First-principles data

## protonolysis reaction ZrF4 + (CH3)2NNH2 → Zr(CH3N(CH3)NH)F3 + HF in the gas phase
ωB97X-D3(BJ) results
S(products) − S(reactants) at 298 K and 1 bar: -21.4 J/(mol K)
zero-point vibrational energy contribution to the heat of reaction: -9.0 kJ/mol

## Co substituting for Si at the (131) twin boundary in C54 TiSi2, one solute atom per 0.73 nm², with a the shortest axis and c the longest
RPBE results
remark: not checked against measurements
Rice-Wang change in work of separation per solute atom, solute left in its as-cleaved position (negative if embrittling): 0.70 eV

## Zn2SnO4 (P4122), with 3.12% of O replaced by F (1.5 × 10^21 cm^-3), periodic array of neutral dopants, site beside 3 Zn and 1 Sn, at the undoped r2SCAN lattice, site symmetry 1, no SOC
LAK on r²SCAN geometries results
remark: the same calculation in HSE06 missed its lab check; another form is close in energy, and other methods may prefer it
calculated ΔE_g on doping (host-like band edges): -0.074 eV

## monoclinic HfO2, Cu(i)-Ca(Hf) complex, energetically preferred configuration in each charge state
HSE06 results
remark: not checked against measurements
trace of the relaxation volume tensor for q = -1, E_F at the VBM: 13.3 Å3
ΔV_rel (q = -1, E_F = E_C): 13.2 Å3
strain derivative of the defect formation energy, dE_f/dε, for biaxial tension in the (001) plane, q = -1, E_F at the VBM: -268 meV/%
formation energy strain slope, uniaxial tension ∥ [100], q = -1, E_F − E_VBM = 0: -118 meV/%

## non-crystalline In-Zn oxide of metal composition In:Zn = 5:1, O atom (neighbours In at 2.10 Å (which has 5 O), In at 2.13 Å (6 O), In at 2.25 Å (6 O), In at 2.42 Å (5 O); 3.06 Å from the defect) at an O vacancy with one H 3.6 Å away (charge 0; as H on metal; the missing O was bonded to 4 In; the metals nearest to the vacant site are In at 2.0 Å, In at 2.2 Å, In at 2.4 Å, In at 2.5 Å and In at 3.5 Å)
LAK on r²SCAN geometries results
remark: a learned potential made the glass; it may ionize in a larger cell; this form is never the stable one in HSE06
N_s↑ − N_s↓ in the atom's PAW sphere: 0.005 electrons
on-site p spin magnetisation within the PAW radius: 0.038 electrons

## fcc Co, point defect Y(Co)
PBEsol results
remark: the same calculation in RPBE missed its lab check
relaxation volume: 12.4 Å3
slope of the defect formation energy versus biaxial strain in the (111) plane (tensile positive): -269 meV/%
slope of defect formation energy vs. axial tensile strain, uniaxial stress in the [100] direction: -50 meV/%

## amorphous form of Ga2O3, Ga atom (bonded to 5 O; 3.06 Å from the defect) at an O vacancy holding one H (charge -1; as H on metal; the missing O was bonded to 3 Ga; nearest metals Ga at 1.7 Å, Ga at 1.7 Å, Ga at 2.0 Å, Ga at 3.3 Å and Ga at 3.3 Å)
r2SCAN results
remark: not checked against measurements; a learned potential made the glass; metals trap two of the electrons; without the cell's charged background, about 0.2 eV higher per unit of positive charge; with the core hole its sign may differ
Ga 1s binding energy shift without final-state effects, relative to the Ga average in the defect-free film: -0.54 eV
initial-state Ga 1s core-level shift (CLS) from the same atom's binding energy in the pristine structure: -0.13 eV

## clean Ge/Si(001)-(2×1) surface with three Ge layers on top, reaction SiH4(g) → SiH3* + H* (dissociative adsorption) at the two atoms of one dimer (bare Ge and bare Ge), 2.36 nm² surface cell
r²SCAN+rVV10 results
R(Si-Ge) in the transition-state geometry, new bond: 2.69 Å
R(H-Ge) in the transition-state geometry, new bond: 1.66 Å
d(Si–H) at the TS (bond cleaved): 1.80 Å
lower bound on the imaginary frequency of the transition state: 285 cm-1

## clean (111) surface of Pt, reaction Ni(CO)4 → Ni(CO)3* + CO* (dissociative adsorption), 1.07 nm² surface cell
r²SCAN+rVV10 results
remark: not checked against measurements; its electronic state is in doubt
adsorption energy before reaction, E(adsorbed) − E(separated): -3.39 eV
overall reaction energy, from the separated reactants to the product: -3.67 eV
ΔE_rxn from the separated reactants to the product, at the most favourable site found: -3.77 eV

## AlH3(N(CH3)3) adsorbed on Mo(110) precovered with 2.3 (Cp) per nm², 1.75 nm² cell
RPBE//rev-vdW-DF2 results
remark: the same calculation in rev-vdW-DF2 missed its lab check on clean surfaces; it may split as it lands
adsorption energy E_ads (negative = bound): -1.78 eV

## a-In–Ga–Zn–O with cation ratio In:Ga:Zn = 3:2:1, O atom (bonded to 2 In and 1 Ga; 3.97 Å from the defect) at interstitial H (charge +1; as a hydroxyl; nearest metals Ga at 2.2 Å, Ga at 2.4 Å, Zn at 2.5 Å, In at 3.0 Å and In at 3.0 Å)
HSE06 on r²SCAN geometries results
remark: such values missed their lab check; a learned potential made the glass
C_Q(¹⁷O): 5.32 MHz

## Si2N2O, recoiling Si atom, sinoite structure, axes c < b < a, bonded to 3 N and 1 O, 200-atom cell at 0 K, kicked along [-1 0.3 -0.33], 23° from pointing at a bonded neighbour, on a line that passes 0.6 Å from the O atom 1.5 Å ahead, one trajectory after a recoil of 32.6 eV
PBEsol on r²SCAN geometries results
remark: not checked against measurements
trajectory maximum of E_pot − E_pot(perfect crystal): 24.42 eV

## gas-phase ligand exchange NbCp(CO)4 + AlH3 → NbH(CO)4 + AlH2Cp
ωB97X-D3(BJ) results
entropy change at 298 K and 1 bar from the separated reactants to the singlet activated complex of step 1 of 2: -166.7 J/(mol K)
vibrational zero-point term in H(TS) − H(separated reactants) for elementary step 1 of 2 along the singlet route: 8.2 kJ/mol

## InGaZnO4 in P2/m, Va(In)-Sn(In) complex, Ga and Zn ordered in rows, charge -1, spin 1/2, on the In site with 6 O at a mean 2.19 Å and the In site with 6 O at a mean 2.19 Å, about C1 symmetry, nucleus: In with 6 O at 2.11 to 2.27 Å, 3.98 Å from the atom with the most spin
r²SCAN on HSE06 geometries results
remark: the isotropic part lacks core polarization
Fermi contact hyperfine parameter a of ¹¹⁵In: -8.38 MHz
axial hyperfine parameter b for indium-115 (with A∥ = a + 2b): 0.21 MHz

## diamond cubic Si in Fd-3m, Ge on Si's site next to interstitial Cu, charge 0, spin 1/2, about C2v symmetry, nucleus: Cu with 9 Si at 2.42 to 2.76 Å and 1 Ge at 2.79 Å, part of the defect and with the most spin
DD-PBE0 on HSE06 geometries results
remark: probably depends on the cell's size
atomic spin population (Voronoi partitioning): 0.101 electrons

## P_Ta substitutional defect in amorphous Ru37Ta37N26, mean value over the sites sampled
RPBE on r²SCAN geometries results
remark: not checked against measurements; a learned potential made the glass; only 1 site gave a value; sites were chosen for an easy hop of the host's atom
binding energy with an adjacent tantalum vacancy, positive when binding is favorable: -0.04 eV
energy barrier for hopping into an adjacent Ta vacancy: 1.43 eV

## a-In–Ga–Zn–O with cation ratio In:Ga:Zn = 1:4:1, O atom (bonded to 2 In and 1 Ga; 3.78 Å from the defect) at interstitial H (charge -1; as a hydroxyl; nearest metals Ga at 2.3 Å, Zn at 2.6 Å, Ga at 2.6 Å, In at 2.8 Å and Zn at 2.9 Å)
HSE06 on r²SCAN geometries results
remark: such values missed their lab check; a learned potential made the glass; metals trap two of the electrons, and in HSE06 such forms are almost never as stable as charge +1; includes a lasting rearrangement of the glass
C_Q(¹⁷O): 4.94 MHz

## interstitial hydrogen near the interface between amorphous HfO2 and the underlying amorphous Al2O3, host a-Al2O3, depth from interface 1: 1.0 Å, bonded neighbors: 1 O at q = +1, 1 Al and 1 Hf at q = -1
HSE06 results
remark: one site in one model; a metastable level; the H stays a proton, with its electrons on the stack's own atoms; this method missed its lab check; includes rebonding
vertical transition level relative to the a-HfO2 valence band maximum, q = -1 → 0: 0.16 eV
E_relax after vertical transition (-1 → 0): 2.32 eV
1D configuration coordinate offset ΔQ, charge states 0/-1: 8.5 amu^½ Å

## wurtzite BeO, B(Be)-B(Be) complex, charge -2, C1 symmetry, local vibrational mode: the highest of 2, shared by the defect's B and B
r2SCAN results
mode kinetic energy fraction on the defect B with the shorter nearest-neighbor B–O distance: 0.48
fractional contribution to the mode's kinetic energy from the defect boron atom whose nearest oxygen neighbour is further away: 0.40
fraction of the mode's kinetic energy on one O atom 1.39 Å from the defect B atom: 0.07
fraction of the mode's kinetic energy on one O atom 1.44 Å from the defect B atom: 0.03
inclination to the crystallographic c axis of the motion of whichever defect B is nearer to its closest O: 66 °

## single Re adatom on clean GaN(10-10)
HSE06//r²SCAN+rVV10 results
remark: the same calculation in r2SCAN+rVV10 missed its lab check on barriers; the adatom is metastable, as it's lower once it enters or rearranges the surface; assumes that the spin changes freely along the path
ΔE_hop, easy direction: 0.457 eV
E_d (hopping, second easiest direction): 1.638 eV

## non-crystalline In-Ga oxide of metal composition In:Ga = 3:1, O atom (bonded to 4 In; 2.66 Å from the defect) at an O vacancy holding one H (charge +1; as H on metal; the missing O was bonded to 4 In; nearest metals In at 1.9 Å, In at 2.3 Å, In at 2.6 Å, In at 2.8 Å and In at 3.3 Å)
r2SCAN results
remark: not checked against measurements; a learned potential made the glass; without the cell's charged background, about 0.2 eV higher per unit of positive charge; with the core hole its sign may differ
O 1s binding energy shift without final-state effects, relative to the O average in the defect-free film: 0.33 eV
initial-state O 1s core-level shift (CLS) from the same atom's binding energy in the pristine structure: 0.09 eV

## zinc-blende GaAs in F-43m, Se on As's site next to a vacancy of Ga, charge 0, spin 1, about Cs symmetry, nucleus: Se with 3 Ga at 2.47 to 2.48 Å, part of the defect, 3.89 Å from the atom with the most spin
HSE06 results
remark: the ground state is unsure; rough, as it's sensitive to the k-mesh; the isotropic part lacks core polarization; in a test radical the isotropic part was over 25% off the all-electron value
selenium-77 isotropic hfcc: -5.14 MHz
anisotropic ⁷⁷Se hyperfine coupling constant b (A∥ = a + 2b): 1.67 MHz

## the reaction Si2Cl6* → SiCl2SiCl3* + Cl* on Ni-terminated δ-Ni2Si(100) (axes b < a < c) precovered with 3.8 CO per nm², 1.05 nm² cell
rev-vdW-DF2 results
remark: this method missed its lab check on clean surfaces' barriers; the layer rearranges into a higher form than its reference, and a lower one may exist; any barrier to entering the layer is left out; DFT didn't follow the whole path
transition-state energy referenced to the vapour-phase reactant: -0.22 eV

## TiAl3 in I4/mmm, point defect Y(Ti), Δμ_i ≤ 0 and vacancy E_f ≥ 0 as the only bounds on the rich limits, no limits from other compounds
optB86b-vdW on r²SCAN geometries results
remark: not checked against measurements
defect formation energy of dissolved Y, Ti-rich chemical potentials, bulk Y reference: 0.94 eV
defect formation energy of dissolved Y, Al-rich chemical potentials, bulk Y reference: -0.67 eV

## water molecule taken up intact or as two OH groups by an amorphous oxide of indium, gallium and zinc in the atomic ratio 1:1:4, average over sites adjoining voids, E_F set to the CBM, water-vapour reference
HISS results
remark: a learned potential made the glass; not checked against measurements, and a related check on crystals missed; without dispersion
ΔH_f, charge 0, as an intact molecule: -0.56 eV

## one adsorbed Cr atom on an Ni(100) substrate
RPBE results
nearest-neighbour distance to Ni at the preferred adsorption site: 2.48 Å
vertical adatom height in the most favourable adsorption site, referenced to the clean surface's outermost atom: 1.73 Å
net atomic charge from Bader analysis at the most stable site: 0.55 e
abs(m_s) of the adatom from Hirshfeld partitioning, lowest-energy adsorption site: 4.02 μ_B

## a-In-Ga-Zn-O (In:Ga:Zn = 2:1:1) containing an Cl_i defect, mean across sites
DD-PBE0 + transition-state theory with r²SCAN prefactors results
remark: a learned potential made the glass; not checked against measurements; a lower hop is often missed; one hop doesn't show how mobile it is
log10 of the lowest-barrier Cl jump rate, s⁻¹, charge state -1, T = 100 °C: -8.8
log10 of the lowest-barrier Cl jump rate, s⁻¹, charge state -1, T = 250 °C: -2.4
log10 of the lowest-barrier Cl jump rate, s⁻¹, charge state -1, T = 400 °C: 1.1

## five-coordinate site of α-AlF3(01-12), ligand transfer F* + AlCl(CH3)2 → Cl* + AlF(CH3)2, which hands Cl to a top Al atom (originally bonded to 5 F), 1.92 nm² surface cell
HSE06-D3(BJ)//r²SCAN+rVV10 results
remark: not checked against measurements; the ligand ends on another atom
reaction energy from the strongest-bound state located to the separated products: 2.78 eV

## gas-phase ligand exchange Pt(acac)2 + Al(CH3)2Cl → Pt(acac)Cl + Al(acac)(CH3)2, acac: acetylacetonate
ωB97M-V//ωB97X-D3(BJ) results
remark: not checked against measurements
singlet TS enthalpy at 298 K with respect to the isolated reactants (step 1 of 2): -18.9 kJ/mol

## an intermediate of the gas-phase ligand exchange Rh(CH2CHCH2)(CO)2 + GeH4 → RhH(CO)2 + GeH3CH2CHCH2, singlet, whose only reacting bonds are the old Rh-C and the new Rh-H
ωB97X-D3(BJ) results
Ge–C distance (bond formed in the reaction): 3.28 Å
bond order (Mayer) of the Ge–C bond formed on going from reactants to products: 0.07

## ferroelectric o-phase (Pca21) ZrO2 (001) layer between two grounded Ti-terminated TiN (111) contacts, 8 cation planes thick, rock-salt TiN strained to fit the film, abrupt single-domain model, polarization counted from cubic fluorite, with 1/2 O added for each outermost cation at its top interface
LDA on r²SCAN+rVV10 geometries results
remark: not checked against measurements
E_up − E_down per unit area: -0.07 J/m²

## non-crystalline Ga-Zn oxide of metal composition Ga:Zn = 1:1, O atom (bonded to 1 Ga and 3 Zn; 3.20 Å from the defect) at an O vacancy holding one H (charge +1; as H on metal; the missing O was bonded to 2 Ga and 1 Zn; nearest metals Ga at 1.8 Å, Zn at 2.0 Å, Ga at 3.1 Å, Ga at 3.5 Å and Zn at 3.6 Å)
r2SCAN results
remark: such values missed their lab check; a learned potential made the glass; the sign means little, as η is near 1
C_Q(¹⁷O): 3.81 MHz
quadrupole asymmetry parameter η: 0.94